Calculations on the reaction Ru(cymene)(chd)* → Ru(cyclo[C(CH(CH3)2)CHCHC(CH2)CHCH])(chd)* + H* on Ru(0001) precovered with 5.0 H per nm² (1.59 nm² cell, chd: 1,3-cyclohexadiene, cymene: p-cymene) with harmonic transition-state theory on RPBE//rev-vdW-DF2 (remark: the search may have missed a lower arrangement of the layer; may be too fast, as any rise to the separated fragments isn't counted; the reactant is unbound in this method, so this means little) yield a log10 of the forward rate coefficient in s⁻¹ at 200 °C of 9.9, a log10 of the forward rate coefficient in s⁻¹ at 300 °C of 10.5 and a log10 of the forward rate coefficient in s⁻¹ at 400 °C of 10.9.
Calculations on conversion of the ring species cyclo[C(CH2CH3)(O)CCHCHCHCH]* to cyclo[C(CH2CH3)(O)CCCHCHCH]* with release of H* onto Mo(321) with harmonic transition-state theory on r²SCAN+rVV10//rev-vdW-DF2 (remark: the same calculation in rev-vdW-DF2 missed its lab check on barriers) yield a log10 of the forward rate coefficient in s⁻¹ at 200 °C of 6.9, a log10 of the forward rate coefficient in s⁻¹ at 300 °C of 8.0, a log10 of the forward rate coefficient in s⁻¹ at 400 °C of 8.9 and a log10 of the reverse reaction rate per site in s⁻¹ at unit coverages and 300 °C of -0.8.